1. Ag adatom at a close-packed Ni(100) step: r²SCAN+rVV10 energy change on moving from the terrace to the foot of the step -0.290 eV
2. Fe adatom at a close-packed Nb(110) step: r²SCAN+rVV10 (remark: the adatom is metastable, as it's lower once it enters or rearranges the surface; the slab's magnetism may be an artefact) energy change on moving from the terrace to the foot of the step -0.747 eV